{"compound": "GeS(001)/LiTa3O8(110) interface", "method": "r2SCAN+rVV10", "ideal work of separation [J m-2]": 0.31, "shortest interfacial contact distance [angstrom]": 2.10, "dipole potential step across the interface [eV]": 1.00}